Computed values

Q: What does r²SCAN give for Zr on Hf's site next to interstitial H in monoclinic HfO2 in P21/c (charge +1)?
A: The atoms-in-molecules (AIM) charge of one oxygen atom 4.2 Å from the defect's center is -1.34 e, the atoms-in-molecules (AIM) charge of one oxygen atom 4.5 Å from the defect's center is -1.35 e and the atoms-in-molecules (AIM) charge of one oxygen atom 4.9 Å from the defect's center is -1.34 e.